DFT results

RhSi (space group Pnma)
functional: DFT-r2SCAN
average phonon frequency: 250 cm-1
Debye temperature from the mean phonon frequency: 480 K
max. phononic bandgap width: 17 cm-1
zero-point energy: 46.5 meV/atom
specific heat capacity at constant volume c_V (T = 298 K): 0.333 J g⁻¹ K⁻¹

Ba2Mn2Sb2O (space group P63/mmc)
functional: r²SCAN+rVV10
average phonon frequency of the Ba atoms: 90 cm-1
average phonon frequency of the Mn atoms: 173 cm-1
average phonon frequency of the Sb atoms: 105 cm-1
average phonon frequency of the O atoms: 348 cm-1

IrGeP (space group Pmn21)
functional: DFT-r2SCAN
average phonon frequency: 239 cm-1
Debye temperature from the mean phonon frequency: 458 K
max. phononic bandgap width: 22 cm-1
zero-point energy: 44.4 meV/atom
specific heat capacity at constant volume c_V (T = 298 K): 0.223 J g⁻¹ K⁻¹

LaS3H3 (space group P63/m, no. 176)
functional: DFT-r2SCAN
average phonon frequency of the La atoms: 108 cm-1
average phonon frequency of the H atoms: 1155 cm-1
average phonon frequency of the S atoms: 200 cm-1

C2H3O7PU (space group P21/c, no. 14)
functional: r²SCAN+rVV10
average phonon frequency of the U atoms: 143 cm-1
average phonon frequency of the H atoms: 1642 cm-1
average phonon frequency of the C atoms: 894 cm-1
average phonon frequency of the P atoms: 612 cm-1
average phonon frequency of the O atoms: 479 cm-1

Ruddlesden-Popper Fe2Sr3O7
functional: r²SCAN+U
average phonon frequency of the Sr atoms: 142 cm-1
average phonon frequency of the Fe atoms: 290 cm-1
average phonon frequency of the O atoms: 343 cm-1

CrRhGeO6 (space group P42nm)
functional: r²SCAN+U
average phonon frequency of the Cr atoms: 325 cm-1
average phonon frequency of the Rh atoms: 281 cm-1
average phonon frequency of the Ge atoms: 254 cm-1
average phonon frequency of the O atoms: 501 cm-1

Sm2BaO4 (space group Pnma, no. 62)
functional: DFT-r2SCAN
average phonon frequency of the Ba atoms: 106 cm-1
average phonon frequency of the Sm atoms: 140 cm-1
average phonon frequency of the O atoms: 345 cm-1

BaCa2SbP (space group P4mm)
functional: r²SCAN+rVV10
average phonon frequency of the Ba atoms: 65 cm-1
average phonon frequency of the Ca atoms: 173 cm-1
average phonon frequency of the Sb atoms: 83 cm-1
average phonon frequency of the P atoms: 236 cm-1

Ir2Fe (space group Cmcm, no. 63)
functional: DFT-r2SCAN
average phonon frequency of the Fe atoms: 204 cm-1
average phonon frequency of the Ir atoms: 133 cm-1

KPH2S2 (space group C2/c, no. 15)
functional: DFT-r2SCAN
average phonon frequency of the K atoms: 108 cm-1
average phonon frequency of the P atoms: 358 cm-1
average phonon frequency of the H atoms: 1321 cm-1
average phonon frequency of the S atoms: 199 cm-1

strontium mononitride (SrN) (space group C2/m, no. 12)
functional: DFT-r2SCAN
average phonon frequency: 258 cm-1
Debye temperature from the mean phonon frequency: 496 K
max. phononic bandgap width: 992 cm-1
zero-point energy: 48.1 meV/atom
specific heat capacity at constant volume c_V (T = 298 K): 0.428 J g⁻¹ K⁻¹

SnMnS3 (space group Pnma, no. 62)
functional: r²SCAN+rVV10
average phonon frequency of the Mn atoms: 215 cm-1
average phonon frequency of the Sn atoms: 87 cm-1
average phonon frequency of the S atoms: 230 cm-1

Ba3SrS4 (space group Cmmm)
functional: r²SCAN+rVV10
average phonon frequency of the Ba atoms: 92 cm-1
average phonon frequency of the Sr atoms: 109 cm-1
average phonon frequency of the S atoms: 182 cm-1

AuNi4Sc (space group F-43m, no. 216)
functional: DFT-r2SCAN
average phonon frequency of the Sc atoms: 205 cm-1
average phonon frequency of the Ni atoms: 195 cm-1
average phonon frequency of the Au atoms: 88 cm-1

GaSbO3 (space group R-3, no. 148)
functional: r²SCAN+rVV10
average phonon frequency of the Ga atoms: 240 cm-1
average phonon frequency of the Sb atoms: 175 cm-1
average phonon frequency of the O atoms: 457 cm-1

VUSe3 (space group Pnma, no. 62)
functional: DFT-r2SCAN
average phonon frequency of the U atoms: 82 cm-1
average phonon frequency of the V atoms: 188 cm-1
average phonon frequency of the Se atoms: 146 cm-1

AgZr2 (space group I4/mmm, no. 139)
functional: DFT-r2SCAN
average phonon frequency of the Zr atoms: 152 cm-1
average phonon frequency of the Ag atoms: 86 cm-1

strontium fluoroberyllate (SrBeF4) (space group P21/c, no. 14)
functional: DFT-r2SCAN
average phonon frequency of the Sr atoms: 131 cm-1
average phonon frequency of the Be atoms: 733 cm-1
average phonon frequency of the F atoms: 299 cm-1

SrAu5 (space group P6/mmm)
functional: DFT-r2SCAN
average phonon frequency of the Sr atoms: 89 cm-1
average phonon frequency of the Au atoms: 84 cm-1

KCuCO3F (space group Pmc21, no. 26)
functional: DFT-r2SCAN
average phonon frequency of the K atoms: 141 cm-1
average phonon frequency of the Cu atoms: 206 cm-1
average phonon frequency of the C atoms: 1001 cm-1
average phonon frequency of the O atoms: 519 cm-1
average phonon frequency of the F atoms: 233 cm-1

HoTeO3Cl (space group Pnma, no. 62)
functional: DFT-r2SCAN
average phonon frequency of the Ho atoms: 133 cm-1
average phonon frequency of the Te atoms: 183 cm-1
average phonon frequency of the Cl atoms: 135 cm-1
average phonon frequency of the O atoms: 428 cm-1

ScAlN2 (space group Pmc21)
functional: DFT-r2SCAN
average phonon frequency of the Sc atoms: 298 cm-1
average phonon frequency of the Al atoms: 403 cm-1
average phonon frequency of the N atoms: 547 cm-1

K2NaRuF6 (space group P21/c)
functional: DFT-r2SCAN
average phonon frequency of the K atoms: 111 cm-1
average phonon frequency of the Na atoms: 238 cm-1
average phonon frequency of the Ru atoms: 250 cm-1
average phonon frequency of the F atoms: 270 cm-1